DFT results

Cs2RbRhO6 (cesium rubidium rhodium oxide) in Fm-3m, cubic by r2SCAN-L (remark: doubtful: the average over energy may be far from the value at the Fermi level itself, and can even change the other way) → density of states within about 0.2 eV of the Fermi level 1.428 states/eV per atom
Y2TiLi6 in P6/mmm by HISS → density of states within about 0.2 eV of the Fermi level 0.544 states/eV per atom, spin polarisation near the Fermi level 11.06 %, largest spin moment on one atom 2.339 μB
Sn6SiGe3 in Imm2, orthorhombic, at p = 0.5 GPa by r2SCAN → density of states within about 0.2 eV of the Fermi level 0.066 states/eV per atom
A15 Nb3Au, biaxially strained by +3% in the (111) plane by HSE12 → density of states within about 0.2 eV of the Fermi level 0.825 states/eV per atom